With r2SCAN meta-GGA, we obtain for the (010) surface of Cs2PdTe2 (Immm) (12.3 Å film) a CBM depth below vacuum of 3.56 eV.
With DFT (PBEsol), we obtain for the BaMnAs2O8(100) surface (C2/m) (8.1 Å film) (remark: not the ground state) a CBM depth below vacuum of 6.12 eV.
With HSE06 hybrid DFT, we obtain for the Ag2Cr2SiS6(010) surface (C2/m) (15.4 Å film) (remark: not the ground state) a CBM depth below vacuum of 4.24 eV.
Calculations on the BaSbO2Cl(100) surface (Cmcm) (8.7 Å film) with DFT (PBEsol) yield a CBM depth below vacuum of 4.07 eV.
Calculations on the (110) surface of Fr2Se3 (Cmc21) (19.5 Å film) with HISS yield a CBM depth below vacuum of 2.24 eV.
With HSE12, we obtain for a two-dimensional crystal of WSTe (Pmma) (1 layer) a CBM depth below vacuum of 3.42 eV.
With HSEsol, we obtain for a film, in (001) orientation, of NaP (sodium monophosphide) (about 10 Å thick, with Li for the outermost Na) a CBM depth below vacuum of 1.97 eV.
Calculations on a two-dimensional crystal of CrI3 (chromic iodide) with r2SCAN meta-GGA yield a CBM depth below vacuum of 4.63 eV.
Calculations on a two-dimensional crystal of Sn5Ge3O8 (Pmm2) (1 layer) with HSE06 hybrid DFT yield a CBM depth below vacuum of 3.14 eV.
Calculations on the CdSnAsSb(010) surface (Cc) (4.5 Å film) with r2SCAN+D3(BJ)-ATM yield a CBM depth below vacuum of 4.17 eV.
With HSE03, we obtain for the Cd4ZnS4Te(100) surface (Imm2) (8.3 Å film) a CBM depth below vacuum of 3.87 eV.
Calculations on the (110) surface of BaCuBi (I41md) (6.6 Å film) with DFT-LDA yield a CBM depth below vacuum of 2.70 eV.
With DFT-LDA, we obtain for the Pb5SSe3Te(010) surface (Cm) (8.7 Å film) a CBM depth below vacuum of 3.84 eV.
With HSE06 hybrid DFT, we obtain for a two-dimensional crystal of HfMo2O8 (hafnium molybdate) a CBM depth below vacuum of 5.23 eV.
With HSE06 hybrid DFT, we obtain for a sheet of CaBi2O4 (R-3m) (2 layers) a CBM depth below vacuum of 1.63 eV.
With r2SCAN+D3(BJ), we obtain for a two-dimensional crystal of ScI3 (scandium(III) iodide) (R-3) (3 layers) a CBM depth below vacuum of 4.09 eV.